The reaction Ru(chd)(CO)3 → C9H7O3Ru* + H* (by C-H scission, on the surface's metal atoms; Ru(chd)(CO)3 = tricarbonyl(1,3-cyclohexadiene)ruthenium) at a full inhibitor layer of acetylacetone (enol) (bound by Hacac → C5H7O2* + ½ H2; 3.4 per nm²), less one molecule per cell, on clean TiN(100) surface (1.78 nm² cell, gas at 10 Pa) was studied in transition-state theory on optB88-vdW//r2SCAN+rVV10 (remark: not checked against measurements; from a constrained structure, not a true saddle; with estimated vibrations), where its log10 of the reaction probability at 250 °C equals -20.6.